RPBE//rev-vdW-DF2 gives atomic H adsorbed on Ru(0001) precovered with 5.9 NH per nm² (1.02 nm² cell) (remark: the same calculation in rev-vdW-DF2 missed its lab check on clean surfaces) a formation energy (against H2(g)) of -0.44 eV and a change in adsorption energy from the clean surface (positive if weaker) of 0.03 eV.